diamond cubic silicon in No. 227, Sc_Si, charge 0, spin 1/2, about Cs symmetry, nucleus: Si with 4 Si at 2.32 to 2.36 Å, 2.32 Å from the atom with the most spin; DD-PBE0 on HSE06 geometries (remark: sensitive to the k-mesh); net unpaired spin inside the atomic Voronoi polyhedron: 0.018 electrons